Calculated properties

Calculations on a nearest-neighbor Au_{Si}–B_{Si} pair in Si (charge +1, spin 1/2, about C3v symmetry, nucleus: Si with 3 Si at 2.35 to 2.37 Å and 1 Au at 2.51 Å, 4.09 Å from the atom with the most spin, mean of 3 alike) with HSE (remark: sensitive to the k-mesh; rough, as it's sensitive to the k-mesh; the isotropic part lacks core polarization) yield a smallest-magnitude principal value of the ²⁹Si hyperfine tensor of -8.62 MHz, a ²⁹Si hyperfine parameter A_2 (principal values ordered by magnitude) of -9.90 MHz and a ²⁹Si principal hyperfine coupling constant of largest magnitude of -22.8 MHz. Calculations on a nearest-neighbor F_{C}–V_{C} pair in 4H-SiC (4H polytype, charge +2, spin 1/2, on the quasi-cubic site of C and the quasi-cubic site of C, about C1 symmetry, nucleus: Si with 2 C at 2.01 to 2.04 Å and 3 Si at 2.35 to 2.65 Å, 2.65 Å from the atom with the most spin) with HSE (remark: the isotropic part lacks core polarization) yield a smallest-magnitude principal value of the ²⁹Si hyperfine tensor of 73.1 MHz, a ²⁹Si hyperfine parameter A_2 (principal values ordered by magnitude) of 95.2 MHz and a ²⁹Si principal hyperfine coupling constant of largest magnitude of 107 MHz.